An O atom (bonded to 2 In and 2 Zn; 3.15 Å from the defect) at interstitial H (charge -1; as H on metal; nearest metals In at 1.8 Å, In at 1.9 Å, Zn at 2.6 Å, In at 3.2 Å and Zn at 3.5 Å) in a-InZnO (In:Zn = 2:1) was studied in HSE06 on r2SCAN geometries (remark: such values missed their lab check; a learned potential made the glass; usually not the lowest form at this charge; the sign means little, as η is near 1), where its quadrupole coupling C_Q of ¹⁷O equals 1.44 MHz.
Within hybrid DFT (HSE06), the C–Si complex (CAl–SiAl) in corundum (Al2O3) (minimum-energy configuration at every charge state) (remark: not checked against measurements) is found to have a transition level above valence band (+1/0) of 4.74 eV, a pressure coefficient of the transition level's height above the valence band (+1/0) of 6 meV/GPa and a pressure coefficient of the transition level's depth below the conduction band (+1/0) of 45 meV/GPa.
SiH2Cl adsorbed on Ni/Si-terminated NiSi(111) precovered with 8.6 CO per nm² (1.16 nm² cell) was studied in optB88-vdW//rev-vdW-DF2 (remark: the same calculation in rev-vdW-DF2 missed its lab check on clean surfaces; the layer rearranges into a higher form than its reference, and a lower one may exist), where its formation energy (against SiH4(g), HCl(g) and H2(g)) equals -1.17 eV and its change in adsorption energy from the clean surface (positive if weaker) equals 0.66 eV.
Within LC-ωPBE-D3(BJ)/SMD//B3LYP-D4, the aqueous cleavage of the Si-O bond of SiH(CH3)2-OSiH3 (a cluster model of a silylated oxide or low-k film) by OH⁻ (3 further explicit waters, etchant at 1 mol/L, associative path) (remark: this method missed its lab check) is found to have a Gibbs energy barrier at 25 °C (largest rise from the reactants or any minimum reached first) of 63.0 kJ/mol and a log10 of the Eyring rate per bond in s⁻¹ (25 °C, 1 mol/L of etchant) of 1.8.
the gas-phase ligand exchange PtHF5 + AlH3 → PtH2F4 + AlH2F was studied in PBE0-D3(BJ)//ωB97X-D3(BJ) (remark: not checked against measurements; a species has a lower, rearranged form; strong spin-orbit coupling is left out), where its reaction enthalpy at 298 K equals -619.9 kJ/mol.
Within rev-vdW-DF2, the reaction Ru(EtCp)2* → Ru(cyclo[C(CHCH3)CHCHCHCH])(EtCp)* + H* on Al-terminated RuAl(100) precovered with 4.3 C2H5 per nm² (slab area 1.61 × 10⁻¹⁴ cm² per cell) (remark: this method missed its lab check on clean surfaces' barriers) is found to have an activation barrier from the adsorbed reactant of 1.66 eV, an energy of the transition state relative to the gas-phase reactant of 1.06 eV and an energy of the transition state less that on the clean surface, both relative to the gas of 0.63 eV.
Within DFT (r2SCAN), an O atom (bonded to 1 Ga and 2 Zn at 1.80 to 1.95 Å) in amorphous In-Ga-Zn oxide (In:Ga:Zn = 3:2:1) (defect-free, quenched sample 8) (remark: such values missed their lab check; a learned potential made the glass) is found to have a quadrupole coupling C_Q of ¹⁷O of 3.76 MHz and a field-gradient asymmetry η of 0.26.
Within DFT (r2SCAN), substitutional O on the C site at the interstitial-type Frank partial dislocation in cubic C in Fd-3m, No. 227 (Burgers vector 1/3⟨111⟩, line along ⟨110⟩, fault plane (111), core structure: 5/7 ring, with every atom fourfold, one defect per 10.1 Å of line) (remark: not checked against measurements) is found to have a transition level above the bulk valence band (+1/0, at the core) of 1.07 eV, a transition level above the bulk valence band (0/-1, at the core) of 2.67 eV, a transition level above the bulk valence band (+1/0, in the bulk) of 1.48 eV and a transition level above the bulk valence band (0/-1, in the bulk) of 3.55 eV.
An O atom (bonded to 1 In, 1 Ga and 2 Zn; 2.99 Å from the defect) at an O vacancy holding two H (charge 0; as two H on metals; the missing O was bonded to 2 In and 1 Zn; nearest metals Zn at 2.0 Å, In at 2.1 Å, Zn at 2.9 Å, In at 3.1 Å and Zn at 3.4 Å) in amorphous In-Ga-Zn-O (In:Ga:Zn = 2:1:2) was studied in DFT (r2SCAN) (remark: not checked against measurements; a learned potential made the glass; includes a lasting rearrangement of the glass; with the core hole its sign may differ), where its initial-state O 1s binding-energy shift (relative to its element's mean in the defect-free film) equals 0.23 eV and its initial-state O 1s binding-energy shift (relative to the same atom without the defect) equals -0.26 eV.
Within r2SCAN+rVV10, the etch step (*Ge)SiBr3 + HF(g) + H2O(g) → *GeH + H2O(g) + SiBr3F(g) (HF breaking the last Si-Ge back bond, with H2O as the proton's relay) on Ge(111):H (1 H per top Ge) (simulation box with 1.25 nm² in-plane area) is found to have a zero-point correction to the co-adsorption energy of both molecules before reaction of 0.14 eV and a zero-point correction to the reaction energy (from the separated reactants to the separated products) of 0.01 eV.
Within LAK on r2SCAN geometries, an O atom (bonded to 2 In and 1 Zn; 2.63 Å from the defect) at interstitial H (charge +1; as a hydroxyl; nearest metals In at 2.7 Å, In at 2.7 Å, In at 2.9 Å, Zn at 3.1 Å and In at 3.1 Å) in amorphous In-Ga-Zn-O (In:Ga:Zn = 10:1:1) (remark: such values missed their lab check; a learned potential made the glass) is found to have a quadrupole coupling C_Q of ¹⁷O of 3.57 MHz.
Within RPBE, a lone Ta adatom on 1.5% biaxially compressed Au(111) (remark: not checked against measurements; a lower route may have been missed; a lower site may have been missed; the adatom is metastable, as it's lower once it enters or rearranges the surface) is found to have a hopping diffusion barrier in the easiest direction of 0.054 eV and a barrier for exchange with a surface atom of 0.028 eV.
Within ωB97M-V/C-PCM//B3LYP-D4, the aqueous cleavage of the Si-O bond of Si(CH3)2(OH)-OSiH3 (a cluster model of a low-k organosilicate) by HF2⁻ with NH4⁺ (3 further explicit waters, etchant at 1 mol/L, its parts already together, associative path) (remark: this method missed its lab check) is found to have a Gibbs energy barrier at 25 °C (largest rise from the reactants or any minimum reached first) of 76.1 kJ/mol and a log10 of the Eyring rate per bond in s⁻¹ (25 °C, 1 mol/L of preassociated etchant) of -0.5.
gaseous Zn(NMe2)2 (name: bis(dimethylamido)zinc) was studied in G0W0@ωB97X-D3(BJ)//ωB97X-D3(BJ) (remark: not checked against measurements), where its binding energy of occupied level 2 (counted from the highest, with levels of like energy grouped) equals 11.1 eV, its binding energy of occupied level 3 (counted from the highest, with levels of like energy grouped) equals 11.6 eV, its binding energy of occupied level 4 (counted from the highest, with levels of like energy grouped) equals 12.9 eV, its binding energy of occupied level 5 (counted from the highest, with levels of like energy grouped) equals 13.5 eV, its binding energy of occupied level 6 (counted from the highest, with levels of like energy grouped) equals 14.6 eV and its binding energy of occupied level 7 (counted from the highest, with levels of like energy grouped) equals 15.1 eV.
Within RPBE on rescaled r2SCAN geometries, a free-standing 0.48 nm thick (10-10) film of Re in P63/mmc (4 atomic layers, both faces Re-terminated and cut 0.80 Å above the next layer, 300 K, current along [0001]) (remark: not checked against measurements) is found to have a ballistic conductance per width of 6.96 G₀/nm, a ballistic conductance per cross-sectional area of 1.12 ×10¹⁵ S/m², a ratio to the bulk's ballistic conductance per area of 0.751 and a ratio to the bulk's conductivity (at the same constant relaxation time) of 0.667.
Within RPBE//rev-vdW-DF2, the reaction Ir(cod)(Cp)* → Ir(Cp)* + cod* on Ir(211) precovered with 7.7 O per nm² (1.82 nm² cell, cod: 1,5-cyclooctadiene) (remark: any barrier to entering the layer is left out) is found to have an energy of the transition state relative to the gas-phase reactant of 1.74 eV.
Within PBE0-D3(BJ) on r2SCAN+rVV10 geometries, the reaction Si-Si + H2S → Si-SH + H-Si of one molecule with one Si-Si bond in a-Si:H with C_H = 10 at.% (simulation cell: H12Si108) (one bond picked for low ETS, r = 2.39 Å, attacked Si coordination: 4 Si, leaving Si coordination: 4 Si at 94°/120°/124° to the bond) (remark: not checked against measurements; a learned potential made the glass; some cells of the glass have a lower form) is found to have an energy of the molecule beside the bond before it reacts (relative to the free gas and the empty glass) of -0.25 eV.
A surface Al atom (bonded to 3 N, and to C of the adsorbate; 1.8 Å below the adsorbate-free surface's top heavy atom) beside reacted InMe3 (split into C2H6In (on Al and F) and CH3 (on Al)) on AlN(0001) with 3/4 ML of F (1 ML = one per top-layer Al atom) (areal coverage of 1.00 per square nanometer) was studied in PBEsol ΔSCF on r2SCAN+rVV10 geometries (remark: its lab check passed, but had no case like this; the slab has an unscreened polarization field; the slab's own field lowers the top's lines by roughly 0.55 eV against the substrate's; other products may be lower), where its core-level Al 2p3/2 binding-energy shift (relative to the substrate's own line) equals 0.34 eV.
Within DFT (PBEsol), interstitial Al (Al_i) diffusion in hafnon (HfSiO4) (path: the lowest for long-range travel, charge +1) (remark: not checked against measurements) is found to have a migration barrier of 1.53 eV.
Within DFT (r2SCAN), diffusion of the pair of substitutional B and a vacancy on Si sites along the Σ5 (310)[001] symmetric tilt grain boundary in fluorite NiSi2 (remark: not checked against measurements; a path might leave an antisite behind; a lower path may exist) is found to have a migration barrier (along [1-30]) of 1.83 eV.
In2O3 in the Ia-3 structure with 1.04% substitution of O by F (4.8×10²⁰ cm⁻³) (periodically repeated neutral dopants, lattice constants fixed at the undoped r2SCAN values, no SOC) was studied in TASK on r2SCAN geometries (remark: the same calculation in HSE06 missed its lab check), where its Fermi level above the valence band edge equals 3.381 eV, its rise of the absorption edge equals 0.725 eV, its optical effective mass of the electrons equals 0.346 m_e and its unscreened plasma energy equals 1.38 eV.
Within HSE06+D3(BJ)//r2SCAN+rVV10, Mg_2/InP(110) (clean surface) (most stable structure located, not reacted with the substrate) (remark: the same calculation in r2SCAN+rVV10 missed its lab check; the flat form isn't level) is found to have a binding energy per atom against free atoms (positive if bound) of 1.53 eV.
Within LAK on r2SCAN geometries, an O atom (bonded to 4 Zn; 2.94 Å from the defect) at an O vacancy holding one H (charge +1; as H on metal; the missing O was bonded to 1 Ga and 3 Zn; nearest metals Zn at 1.7 Å, Zn at 2.1 Å, Zn at 2.2 Å, Ga at 3.0 Å and Zn at 3.4 Å) in a-GaZnO (Ga:Zn = 1:5) (remark: such values missed their lab check; a learned potential made the glass) is found to have a quadrupole coupling C_Q of ¹⁷O of -0.58 MHz.
A surface Si atom (bonded to Si and Ge, and to 2 O of the adsorbate; 0.8 Å below the adsorbate-free surface's top heavy atom) beside reacted RuO4 (split into ORu (on Ge and Si), 2 × O (on Ge and Si) and O (on Si)) on buckled-dimer Si0.5Ge0.5(100)p(2×2) surface without adsorbates (areal coverage of 0.82 per square nanometer) was studied in r2SCAN ΔSCF on r2SCAN+rVV10 geometries (remark: its lab check passed, but had no case like this; one random arrangement of the alloy; other products may be lower), where its core-level Si 2p3/2 binding energy (from the vacuum level of the adsorbate-free surface, calibrated to one measured line) equals 104.73 eV, its core-level Si 2p3/2 binding-energy shift (relative to the substrate's own line) equals 0.52 eV, its initial-state part of the Si 2p3/2 shift (relative to the substrate's own line) equals -0.05 eV and its final-state (screening) part of the Si 2p3/2 shift (relative to the substrate's own line) equals 0.57 eV.